Calculated properties

Within one-shot HSE06 on r2SCAN+rVV10 orbitals and geometries, a free-standing rutile (P42/mnm) TiO2(110) slab with 6 cation layers (2×1 cell, bare, 2 Sc and 1 V_O per 38 Å² cell with Sc substituted for Ti, dopants in the outermost cation layer) (remark: the same calculation in r2SCAN+rVV10 missed its lab check) is found to have a segregation energy from the film's middle (negative if favorable) of -0.268 eV per Sc.